Calculated properties

At the HSE06-D3(BJ) on r²SCAN+rVV10 geometries level, monolayer PtS$_{2}$ supported by a polar CuBiP$_{2}$S$_{6}$ monolayer (√3×√3 on 1×1 cells, rotated by 30°, the polar layer strained to fit, as the polar layer's dipole switches from away from PtS2 to toward it) (remark: not checked against measurements; probably too large, from the D3 term) shows an area-normalised change in total energy of -3.29 meV/Å².